Calculated properties

| formula | symmetry | system | functional | median mean free path of heat carriers [nm] | median heat-carrier speed [km/s] | median phonon scattering time for heat-carrying modes [ps] |
|---|---|---|---|---|---|---|
| β-tellurium dioxide | - | for T = 300 K | r²SCAN+rVV10 | 25 | 2.0 | 12 |
| CaGeSeO6 | P-31c | for T = 300 K | r2SCAN | 38 | 3.8 | 10 |
| VSbSe3 | Pnma | at 600 K | r²SCAN+rVV10 | 12 | 1.8 | 8.1 |
| AlGaMgTe3Se | P1 | for T = 300 K | r²SCAN+rVV10 | 91 | 1.9 | 43 |
| RbNb2PS10 | Pc | at 300 K | r2SCAN | 2.9 | 1.5 | 2.0 |
| GaCdPS | R3m | for T = 600 K | r2SCAN | 52 | 2.4 | 23 |
| GeSiSe3 | P-31m | for T = 300 K | r²SCAN+rVV10 | 34 | 2.2 | 15 |
| CrY2O6 | C2/c | for T = 300 K | r2SCAN | 3.9 | 2.8 | 1.4 |
| FeAs3O9 | Cc | for T = 300 K | r²SCAN+U | 34 | 2.6 | 12 |
| orthorhombic dicalcium stannide | - | for T = 300 K | r2SCAN | 13 | 2.0 | 6.0 |
| Ca2HfZrN4 | P2/m | at 300 K | r2SCAN | 15 | 3.7 | 5.1 |
| MgAlO5P | P21/c | for T = 600 K | r2SCAN | 26 | 3.8 | 5.6 |
| TbRbSe2 | R-3m | for T = 600 K | r²SCAN+rVV10 | 8.5 | 1.8 | 4.9 |
| CrBa2SbO6 | Fm-3m | for T = 300 K | r²SCAN+U | 69 | 3.4 | 15 |
| Be2SeS | P-4m2 | at 300 K | r2SCAN | 210 | 3.7 | 56 |
| SrPbGeO4 | P212121 | at 600 K | r2SCAN | 15 | 2.0 | 7.3 |
| CuAu-ordered GaAlN2 | P-4m2 | at 300 K | r2SCAN | 330 | 5.1 | 65 |
| VCa5N5 | Pbcm | for T = 600 K | r2SCAN | 15 | 3.8 | 3.1 |
| α-gallium oxyhydroxide | - | for T = 300 K | r2SCAN | 41 | 3.5 | 9.5 |
| double perovskite InCa2SbO6 | - | for T = 600 K | r2SCAN | 16 | 3.5 | 3.6 |
| Ba2Ta2O7 | Cmcm | at 600 K | r2SCAN | 2.9 | 2.6 | 1.4 |
| ULa6O12 | R-3 | for T = 300 K | r2SCAN | 46 | 2.7 | 16 |
| alpha-Ta3Ge | - | for T = 600 K | r2SCAN | 29 | 2.2 | 11 |
| CuGaRhO4 | P4122 | at 600 K | r2SCAN | 32 | 3.1 | 7.8 |